First-principles data

Mg₄Ge₄Te₃SSe₄ (P1) / PET-OMat-S (machine-learned potential) / lowest zone-center optical phonon frequency (negative if imaginary): 48.28 cm⁻¹
Na₃CaYSe₄ (P4̄3m) / PET-OMat-S (machine-learned potential) / lowest zone-center optical phonon frequency (negative if imaginary): 43.16 cm⁻¹
hcp elemental ruthenium (P6₃/mmc), +0.8% (0001) biaxial strain / CHGNet 0.3.0 (machine-learned potential) / lowest zone-center optical phonon frequency (negative if imaginary): 87.31 cm⁻¹
SrMgF₄ (strontium magnesium tetrafluoride) (I4₁/a) / SevenNet-l3i5 (machine-learned potential) / lowest zone-center optical phonon frequency (negative if imaginary): 80.38 cm⁻¹
NiCu₅Pd₃ (Imm2) / SevenNet-0 (machine-learned potential) / lowest zone-center optical phonon frequency (negative if imaginary): 94.73 cm⁻¹
CaZnBiSb (I4/mmm) / DFT-PBEsol / lowest zone-center optical phonon frequency (negative if imaginary): 26.20 cm⁻¹
Nb₂MoIr (P4/mmm) / DFT-PBEsol / lowest zone-center optical phonon frequency (negative if imaginary): 126.0 cm⁻¹
Mn3Ni2IrSi6 (C2/m) / SevenNet-0 (machine-learned potential) / lowest zone-center optical phonon frequency (negative if imaginary): 50.05 cm⁻¹